Computed values

rhombohedral Al₂O₃ (R-3, rhombohedral), uniaxial strain ε = +2% along [0001] by DFT (PBEsol) -> lowest zone-center optical phonon frequency (negative if imaginary) 271.7 1/cm, mean clamped-ion dielectric constant 3.157, direction-averaged n(0) 1.777, signed birefringence (nε − nω) -0.034; vs lab value: unstrained Al2O3 (phase not stated): electronic permittivity 3.13 (square of refractive index); unstrained Al2O3 (sapphire, R-3c): refractive index 1.769 (at 589.3 nm, 293 K), size of the birefringence 0.0081 (single crystal, at 600 nm)
CdHgTe2 (P3m1), +2% biaxial strain in the (0001) plane by PET-OMat-S+D3(BJ) (machine-learned potential) -> lowest zone-center optical phonon frequency (negative if imaginary) 21.87 1/cm